Crystal & Symmetry & Case & Method & Remark & Result \\
\hline
VCoSi & R-3m & - & DFT (PBEsol) & - & calculated E$_{gap}$ (HOMO-LUMO) 0.159 eV \\
In3AlAs2Sb2 & Pm & Cd substituting for In (site 3 of 3), 1 in 12 & vdW-DF-C09 & - & calculated E$_{gap}$ (HOMO-LUMO) 0.000 eV \\
Br$_{6}$MgRbSb & No. 149 & Te substituting for Br, x_Te = 5.56% & DD-r²SCANH & - & calculated E$_{gap}$ (HOMO-LUMO) 2.719 eV; net spin magnetization integrated over the cell 1 Bohr magnetons; maximum local spin moment 0.614 Bohr magnetons \\
As$_{3}$CuGe$_{2}$ & No. 9 & Al substituting for Ge (site 1 of 2), site fraction 1/12 & r²SCAN+D3(BJ)-ATM & - & calculated E$_{gap}$ (HOMO-LUMO) 0.000 eV \\
AsPRu & No. 10 & Sn substituting for As, site fraction 1/8 & OFR2 & - & calculated E$_{gap}$ (HOMO-LUMO) 0.000 eV \\
AlAs$_{3}$Ga$_{3}$N & No. 6 & neutral Ga vacancy (site 2 of 3), 32-atom supercell & hybrid DFT (HSE06) & doubtful: the moment doesn't fit the electron count, so bands are partly filled on this k-mesh & calculated E$_{gap}$ (HOMO-LUMO) 0.000 eV; net spin magnetization integrated over the cell 0.750 Bohr magnetons; maximum local spin moment 0.174 Bohr magnetons \\
K4MgCdSn2 & P-6m2 & - & DFT (PBEsol) & - & calculated E$_{gap}$ (HOMO-LUMO) 0.000 eV \\
B20 cobalt monosilicide & No. 198 & Rh substituting for Si, site fraction 1/16 & hybrid DFT (HSE06) & - & calculated E$_{gap}$ (HOMO-LUMO) 0.000 eV \\
Cu$_{4}$InSb & No. 216 & - & hybrid DFT (HSE06) & - & calculated E$_{gap}$ (HOMO-LUMO) 0.000 eV \\
Ga$_{3}$InN$_{4}$ & No. 156 & Sn substituting for Ga (site 3 of 6), site fraction 1/18 & DFT (PBEsol) & - & calculated E$_{gap}$ (HOMO-LUMO) 0.000 eV \\
BiLiSe$_{4}$Sn$_{2}$ & No. 10 & Zn substituting for Bi, site fraction 1/4 & DFT (r2SCAN) & - & calculated E$_{gap}$ (HOMO-LUMO) 0.000 eV \\
Bi$_{2}$Br$_{7}$Cs & No. 2 & neutral Br vacancy (site 4 of 7), 40-atom supercell & PBE0-1/3 & - & calculated E$_{gap}$ (HOMO-LUMO) 2.535 eV; net spin magnetization integrated over the cell 1 Bohr magnetons; maximum local spin moment 0.325 Bohr magnetons \\
As$_{5}$In$_{6}$N & No. 8 & S substituting for As (site 2 of 3), site fraction 1/15 & DFT (PBEsol) & - & calculated E$_{gap}$ (HOMO-LUMO) 0.000 eV \\
Sb$_{2}$TeZn & No. 160 & neutral H interstitial, 28-atom supercell & v2-sregTM & - & calculated E$_{gap}$ (HOMO-LUMO) 0.000 eV \\
chalcopyrite ZnSiAs2 & I-42d & Co substituting for Si, 1 in 10 & hybrid DFT (HSE06) & - & calculated E$_{gap}$ (HOMO-LUMO) 0.000 eV; net spin magnetization integrated over the cell 1 Bohr magnetons; maximum local spin moment 1.993 Bohr magnetons \\
rutile SnO2 & P42/mnm & Au substituting for Sn, 25% Au & DFT (r2SCAN) & - & calculated E$_{gap}$ (HOMO-LUMO) 0.000 eV \\
PbS$_{2}$Sn & No. 12 & neutral Sn vacancy (site 1 of 3), 48-atom supercell & DFT (r2SCAN) & - & calculated E$_{gap}$ (HOMO-LUMO) 0.000 eV \\
Al$_{5}$InN$_{6}$ & No. 156 & neutral N vacancy (site 1 of 6), 48-atom supercell & DFT (PBEsol) & - & calculated E$_{gap}$ (HOMO-LUMO) 0.000 eV \\
HfPtSi & No. 62 & Ag substituting for Hf, site fraction 1/8 & DFT (r2SCAN) & - & calculated E$_{gap}$ (HOMO-LUMO) 0.000 eV \\
Ga3P2As & P63mc & neutral P vacancy (site 1 of 2), 36-atom cell & hybrid DFT (HSE06) & - & calculated E$_{gap}$ (HOMO-LUMO) 0.000 eV; maximum local spin moment 0.122 Bohr magnetons \\
Pb7SnSe8 & P-1 & neutral Se vacancy (site 3 of 4), 32-atom cell & hybrid DFT (HSE06) & - & calculated E$_{gap}$ (HOMO-LUMO) 0.189 eV \\
Ag$_{3}$Bi$_{2}$CsRb$_{2}$ & No. 166 & Hg substituting for Ag, site fraction 1/12 & DFT (r2SCAN) & - & calculated E$_{gap}$ (HOMO-LUMO) 0.000 eV \\
barium nickel vanadate & No. 148 & F substituting for O (site 2 of 2), site fraction 1/32 & DFT (r2SCAN) & - & calculated E$_{gap}$ (HOMO-LUMO) 0.478 eV \\
CrMnSb2O8 & Cmmm & neutral He interstitial, 24-atom cell & TM & not the ground state & calculated E$_{gap}$ (HOMO-LUMO) 0.000 eV \\
Ge$_{3}$Si$_{6}$Sn & No. 8 & - & WC & doubtful: the k-points may have missed a band edge, or a crossing of bands & calculated E$_{gap}$ (HOMO-LUMO) 0.104 eV \\
As$_{5}$GaIn$_{7}$P$_{3}$ & No. 1 & - & OFR2 & - & calculated E$_{gap}$ (HOMO-LUMO) 0.160 eV \\
Bi2InSb3Te9 & P3m1 & neutral Sb interstitial, 45-atom cell & rVV10 & doubtful: a label or description may not fit the structure that was computed & calculated E$_{gap}$ (HOMO-LUMO) 0.000 eV \\
Sc3In2AlN6 & P2/m & Pb substituting for In, 1 in 4 & r²SCAN+SOC & - & calculated E$_{gap}$ (HOMO-LUMO) 0.000 eV \\
Ba4SbSe2Br & I4/mmm & neutral Sb interstitial, 32-atom cell & rev-vdW-DF2 & - & calculated E$_{gap}$ (HOMO-LUMO) 0.000 eV \\
Mo$_{4}$Se$_{5}$Te$_{3}$ & No. 6 & neutral Se-on-Mo antisite (site 3 of 4), 24-atom supercell & rVV10 & - & calculated E$_{gap}$ (HOMO-LUMO) 0.000 eV \\
Ba2In2O5 & C2/m & Mg substituting for In, 1 in 8 & r²SCAN+rVV10 & - & calculated E$_{gap}$ (HOMO-LUMO) 0.543 eV \\
wurtzite-stannite Cu$_{2}$MgS$_{4}$Si & - & Cr substituting for Si, site fraction 1/4 & DFT-LDA & - & calculated E$_{gap}$ (HOMO-LUMO) 0.512 eV \\